r²SCAN predicts that an O atom (bonded to 2 In and 2 Zn; 3.83 Å from the defect) at an O vacancy (charge +2; the missing O was bonded to 2 In and 2 Zn; nearest metals In at 2.0 Å, Zn at 2.2 Å, Zn at 2.3 Å, Ga at 3.4 Å and Ga at 3.8 Å) in a-InGaZnO4 (low density, 5.24 g/cc) (remark: not checked against measurements; a learned potential made the glass; includes a lasting rearrangement of the glass; without the cell's charged background, about 0.2 eV higher per unit of positive charge; with the core hole its sign may differ) has an initial-state O 1s binding-energy shift (relative to its element's mean in the defect-free film) of 0.00 eV and an initial-state O 1s binding-energy shift (relative to the same atom without the defect) of 0.29 eV.